Computed values

| formula | system | method | remark | Pd 3d5/2 binding energy (referenced to the Fermi level, calibrated to one measured line) [eV] | XPS chemical shift of Pd 3d5/2 from the substrate component [eV] |
|---|---|---|---|---|---|
| bare Pd(111) | surface Pd atom (bonded to 9 Pd, and to C of the adsorbate; 0.1 Å above the adsorbate-free surface's top heavy atom) beside reacted MgCp2 (split into C5H5Mg (on Pd) and C5H5 (on Pd)), coverage 0.95 per nm² | PBEsol ΔSCF on r²SCAN+rVV10 geometries | its lab check passed, but had no case like this; other products may be lower | 335.60 | 0.52 |